Simulation summary

orthorhombic TlMnTiO4 (Pnma)
functional: PBE+U
mean atomic volume: 14.3 Å^3/atom

monoclinic manganese(II) chloride (C2/m), strained +4.5% in shear between [010] and [100]
functional: PBE0
computed band gap Eg: 5.59 eV

Li2SbNbO6 (R-3)
functional: DFT-LDA
calculated density: 5.268 g/cc
mean nearest-neighbour (NN) spacing: 1.939 Å
unit cell dimension a: 5.091 Å
c-axis lattice parameter: 13.67 Å
⟨d⟩ from the Sb site to its 6 NNs: 1.977 Å

KLaZr2O6 (I-42m)
functional: RPBE
remark: doubtful: it includes the strain energy of another functional's geometry
ΔHf: -2.99 eV atom⁻¹

tetragonal CsNaHI (P4mm)
functional: WC
elastic tensor component C11: 22.93 GPa
elastic tensor component C12: 7.05 GPa
elastic tensor component C13: 4.67 GPa
elastic tensor component C33: 29.35 GPa
elastic tensor component C44: -0.91 GPa

In5AlP6 (Cm), +1.5% uniaxial strain along [001]
functional: RPBE
hole effective mass mh* harmonically averaged over directions: 0.191 m0

tetragonal Co2ZrSi2 (I4/mmm), (001) biaxial strain, ε = +3%
functional: r²SCAN
computed band gap Eg: 0.00 eV

Pb5S4Se (I4/mmm)
functional: GGA-PBEsol
mean atomic volume: 26.2 Å^3/atom

rhombohedral ordered Mg0.4Zn0.6O (R3m)
functional: GGA-PBEsol
calculated density: 4.556 g/cc
mean nearest-neighbour (NN) spacing: 1.971 Å
unit cell dimension a: 3.232 Å
c-axis lattice parameter: 39.25 Å
⟨d⟩ from the O site to its 4 NNs: 1.974 Å

L12 TiCo3 (Pm-3m)
functional: GGA-PBE
total magnetic moment per atom: 0.69 μ_B/atom

MoReS4, atomically thin sheet, +2% in-plane biaxial strain
functional: GGA-PBE
D(E) averaged from about 0.2 eV below to about 0.2 eV above EF: 0.573 states/eV per atom
E_strain: 5.439 meV/atom
mean in-plane stress (σxx + σyy)/2 (negative in compression): 1.220 N/m

tetragonal Li6SnWS8 (P-42m), at the lattice parameters of Li6GeWS8
functional: GGA-PBE
mean nearest-neighbour (NN) spacing: 2.371 Å
⟨d⟩ from the Sn site to its 4 NNs: 2.407 Å